Within VASP (HSE06 single points, Freysoldt), Ti-doped Y2O3 (isolated dopant, Δμ(O) = −3.3 eV) (remark: Fermi level 2 eV below the conduction edge) is found to have an energy cost of forming the defect of 0.643 eV.

threefold vacancy beside Al and Mg in polar HfO2 at Δμ(O) = −2 eV was studied in DFT-HSE06 (remark: Fermi level 2 eV below the conduction edge), where its energy cost of forming the defect equals 1.45 eV.